Calculated properties

intermetallic TaNb15 (Cmmm, orthorhombic), V_Nb⁰ (site 4 of 7), 32-atom cell, Nb-rich growth conditions
functional: r2SCAN
formation energy: 3.01 eV

intermetallic Pt3Au (Pmmm, orthorhombic)
functional: WC
density of states within about 0.2 eV of the Fermi level: 1.449 states/eV per atom
mean Fermi velocity: 3.008 10⁵ m/s